According to rigid-ion Morse (force field), ordered Sn$_{0.75}$Si$_{0.25}$O$_{2}$ (R$\bar{3}$) (-1% biaxial strain in the (0001) plane) has an E(ε) − E(0) of 3.774 meV per atom and an avg. in-plane stress (+ = tension) of -5.995 GPa.

According to SevenNet-l3i5 (machine-learned potential), LaLuAl$_{2}$O$_{6}$ (I$\bar{4}$2m) (-2% biaxial strain in the (001) plane) has an average volume per atom of 10.3 A^3/atom.

At the r²SCAN+rVV10 level, ordered WS$_{0.25}$Se$_{1.75}$ (Cm) (+3% uniaxial strain along [100], other dimensions held) shows a computed smallest valence-to-conduction band gap at the same k-point of 1.438 eV.

According to DFT (PBE), GeGa$_{2}$Te$_{4}$ (I$\bar{4}$m2) has an E$_{form}$ of -0.06 eV/atom.

At the r2SCAN meta-GGA level, Na$_{2}$VF$_{6}$ (P4$_{2}$/mnm) shows a highest spin moment of any atom of 0.970 μB.

At the PET-MAD-S 1.6 (machine-learned potential) level, PdAu$_{2}$In$_{3}$ (R3m) shows an elastic stiffness coefficient c$_{44}$ of 5.09 GPa, a Voigt-Reuss-Hill Poisson ratio ν$_{VRH}$ of 0.469, a v$_{L}$ (polycrystal) of 2.890 km s⁻¹, a polycrystalline transverse sound velocity of 0.699 km s⁻¹ and an elastic-constant Debye temperature T$_{D}$ of 84.54 K.

At the RPBE level, YPt$_{2}$Ga$_{2}$ (I4/mmm) (-1.5% biaxial strain in the (110) plane) shows an electronic density of states near the Fermi level (within about 0.2 eV) of 0.523 states/eV per atom.

According to HSE06@PBE, CaPbF$_{4}$ (R$\bar{3}$m) (-1% biaxial strain in the (0001) plane) has a computed smallest valence-to-conduction band gap at the same k-point of 6.184 eV.

At the PET-OMat-S+D3(BJ) (machine-learned potential) level, B$_{2}$NP (Amm2) shows an average volume per atom of 12.1 A^3/atom.

According to PBE+D3(BJ), MoTiS$_{2}$Se$_{2}$ (P3m1) has a theoretical density of 5.329 g/cm3, an average nearest-neighbour interatomic distance of 2.451 angstrom, a unit-cell parameter a of 3.286 angstrom, a lattice constant c of 12.19 angstrom and a mean Ti-site bond distance (CN = 6) of 2.472 angstrom.

According to DFT (PBEsol), TiC$_{2}$O$_{6}$ (C2) has a computed smallest valence-to-conduction band gap at the same k-point of 3.427 eV.

At the PET-OMAD-S (machine-learned potential) level, L10 PtZn shows a shear modulus (VRH average) of 67.16 GPa, a Hill-averaged Young's modulus of 179.9 GPa, an elastic stiffness coefficient c$_{11}$ of 301.7 GPa, an elastic stiffness coefficient c$_{12}$ of 113.5 GPa, an elastic stiffness coefficient c$_{13}$ of 155.9 GPa and an elastic stiffness coefficient c$_{33}$ of 230.6 GPa.

According to SevenNet-l3i5 (machine-learned potential), ζ′-Ag$_{2}$Ga has an average volume per atom of 17.5 A^3/atom.

At the PBEsol+U level, WTi3O8 (Cm) shows an electronic density of states near the Fermi level (within about 0.4 eV) of 0.192 states/eV per atom.

At the SevenNet-l3i5 (machine-learned potential) level, BaCaAl$_{7}$Ga (P2) (+2% biaxial strain in the (010) plane) shows an average volume per atom of 22.9 A^3/atom.

At the DFT-LDA level, VO$_{2}$ (Pmc2$_{1}$) (+4.5% biaxial strain in the (001) plane, other dimensions held) (remark: not the ground state) shows a magnetization M of 0.01 Bohr magnetons per atom.

According to DFT (PBEsol), Zn2GeSiN4 (P21) (+2.25% shear strain between [001] and [010]) has a computed E$_{g}$ of 2.66 eV.

According to SevenNet-l3i5 (machine-learned potential), BiFeO$_{3}$ (R3c) (-1% biaxial strain in the (10-10) plane) has an E(ε) − E(0) of 1.135 meV per atom and an avg. in-plane stress (+ = tension) of -1.397 GPa.

At the DFT (PBEsol) level, ordered TiSi$_{0.5}$Ge$_{0.5}$ (Pmmm) shows a longest Si–neighbour distance in the first coordination sphere of 2.880 angstrom.

At the LAK level, LaIr$_{5}$ (P6/mmm) (on the lattice of LaNi5) shows an electronic density of states near the Fermi level (within about 0.2 eV) of 0.971 states/eV per atom.

At the PET-OMAD-S (machine-learned potential) level, A15 Ta$_{3}$Ge shows an E$_{form}$ of -0.22 eV/atom.

According to r2SCAN meta-GGA, a 2D slab of ordered In$_{0.75}$Ga$_{0.25}$S (-0.5% biaxial strain in its plane) (remark: doubtful) has an ionization potential (IP) of 6.73 eV.

According to DFT (PBEsol), Pb$_{2}$AlTaO$_{6}$ (P4/mmm) has an average volume per atom of 12.2 A^3/atom.

At the DFT (PBEsol) level, Cd₄SSeTe₂ (Pm) (biaxially strained by -1.5% in the (001) plane) shows a unit-cell parameter a of 7.092 angstrom, a b lattice parameter of 4.334 angstrom, a lattice constant c of 7.735 angstrom, a theoretical density of 5.699 g/cm3, an average nearest-neighbour interatomic distance of 2.613 angstrom and a d$_{min}$(Te–first shell) of 2.748 angstrom.